Simulation summary

At the r²SCAN+rVV10 level, Ba1 Na2 Sn1 Te4 (No. 121) shows a mean Bader effective charge QB of Na of 0.85 e, a mean Bader effective charge QB of Ba of 1.40 e, a mean Bader effective charge QB of Sn of 0.77 e and a mean Bader effective charge QB of Te of -0.97 e.
At the r²SCAN+rVV10 level, Ba₂P₂Se₆ (barium hexaselenodiphosphate(IV)) (No. 148) shows a mean Bader effective charge QB of Ba of 1.53 e, a mean Bader effective charge QB of P of 0.42 e and a mean Bader effective charge QB of Se of -0.65 e.
At the r²SCAN+rVV10 level, Mn1 Np1 Te4 Tl2 (No. 10) shows a mean Bader effective charge QB of Tl of 0.47 e, a mean Bader effective charge QB of Mn of 1.02 e, a mean Bader effective charge QB of Np of 1.66 e and a mean Bader effective charge QB of Te of -0.90 e.
According to r²SCAN+rVV10, K3 Pu2 S6 Tl1 (No. 12) has a mean Bader effective charge QB of K of 0.81 e, a mean Bader effective charge QB of Tl of 0.54 e, a mean Bader effective charge QB of Pu of 1.97 e and a mean Bader effective charge QB of S of -1.15 e.
According to r²SCAN, Ge4 Pt2 Rh1 (No. 166) has a mean Bader effective charge QB of Rh of -0.42 e, a mean Bader effective charge QB of Pt of -0.87 e and a mean Bader effective charge QB of Ge of 0.54 e.
At the r²SCAN level, Co2 Te1 Y5 (No. 140) shows a mean Bader effective charge QB of Y of 1.25 e, a mean Bader effective charge QB of Co of -2.24 e and a mean Bader effective charge QB of Te of -1.77 e.
At the r²SCAN+rVV10 level, Na2ThSnTe4 (P2/m) shows a mean Bader effective charge QB of Na of 0.85 e, a mean Bader effective charge QB of Th of 2.04 e, a mean Bader effective charge QB of Sn of 0.77 e and a mean Bader effective charge QB of Te of -1.13 e.
According to r²SCAN, Er2 Mg2 Ru1 (No. 139) has a mean Bader effective charge QB of Er of 1.21 e, a mean Bader effective charge QB of Mg of -0.18 e and a mean Bader effective charge QB of Ru of -2.05 e.
According to r²SCAN, Hf2 La1 N4 Ni1 (No. 63) has a mean Bader effective charge QB of La of 1.81 e, a mean Bader effective charge QB of Ni of 0.50 e, a mean Bader effective charge QB of Hf of 2.33 e and a mean Bader effective charge QB of N of -1.74 e.
According to r²SCAN, Ca3 In1 N3 (No. 176) has a mean Bader effective charge QB of Ca of 1.45 e, a mean Bader effective charge QB of In of 0.98 e and a mean Bader effective charge QB of N of -1.78 e.
At the r²SCAN level, Ca1 Ga2 Ni4 (No. 136) shows a mean Bader effective charge QB of Ca of 1.35 e, a mean Bader effective charge QB of Ni of -0.32 e and a mean Bader effective charge QB of Ga of -0.03 e.
At the r²SCAN level, VCuZn (I4mm) shows a mean Bader effective charge QB of V of 0.71 e, a mean Bader effective charge QB of Cu of -0.47 e and a mean Bader effective charge QB of Zn of -0.23 e.
At the r²SCAN level, Ni12 Ti3 Zn1 (No. 123) shows a mean Bader effective charge QB of Ti of 1.45 e, a mean Bader effective charge QB of Ni of -0.39 e and a mean Bader effective charge QB of Zn of 0.31 e.
At the r²SCAN level, Fe1 P1 Te1 (No. 14) shows a mean Bader effective charge QB of Fe of 0.31 e, a mean Bader effective charge QB of P of -0.33 e and a mean Bader effective charge QB of Te of 0.02 e.
According to r²SCAN, ordered PtCd₀.₅Zn₀.₅ (No. 123) has a mean Bader effective charge QB of Pt of -0.63 e, a mean Bader effective charge QB of Cd of 0.58 e and a mean Bader effective charge QB of Zn of 0.68 e.
At the r²SCAN level, Cl18 K1 Nb6 Sc1 (No. 146) shows a mean Bader effective charge QB of K of 0.90 e, a mean Bader effective charge QB of Sc of 2.03 e, a mean Bader effective charge QB of Nb of 1.39 e and a mean Bader effective charge QB of Cl of -0.63 e.
According to r²SCAN, Cu1 Hf1 Ti1 (No. 107) has a mean Bader effective charge QB of Hf of 0.30 e, a mean Bader effective charge QB of Ti of 0.92 e and a mean Bader effective charge QB of Cu of -1.22 e.
At the r²SCAN level, Al4 Tb1 (No. 74) shows a mean Bader effective charge QB of Tb of 1.21 e and a mean Bader effective charge QB of Al of -0.30 e.
According to r²SCAN+rVV10, Ag3 Ba1 Bi2 (No. 12) has a mean Bader effective charge QB of Ba of 1.28 e, a mean Bader effective charge QB of Ag of -0.09 e and a mean Bader effective charge QB of Bi of -0.50 e.
According to r²SCAN, F6 Ra1 Ru1 (No. 166) has a mean Bader effective charge QB of Ra of 1.82 e, a mean Bader effective charge QB of Ru of 2.20 e and a mean Bader effective charge QB of F of -0.67 e.
According to r²SCAN+rVV10, Cl6 K3 Na1 Rb2 (No. 12) has a mean Bader effective charge QB of Rb of 0.84 e, a mean Bader effective charge QB of K of 0.85 e, a mean Bader effective charge QB of Na of 0.90 e and a mean Bader effective charge QB of Cl of -0.85 e.
According to r²SCAN, Sc2Ni2Cu (Immm) has a mean Bader effective charge QB of Sc of 1.51 e, a mean Bader effective charge QB of Ni of -1.15 e and a mean Bader effective charge QB of Cu of -0.71 e.
According to r²SCAN+rVV10, Cl8 Pa2 Se1 (No. 12) has a mean Bader effective charge QB of Pa of 2.57 e, a mean Bader effective charge QB of Se of -0.83 e and a mean Bader effective charge QB of Cl of -0.54 e.
According to r²SCAN+rVV10, F1 Ga1 O1 (No. 59) has a mean Bader effective charge QB of Ga of 2.08 e, a mean Bader effective charge QB of O of -1.33 e and a mean Bader effective charge QB of F of -0.75 e.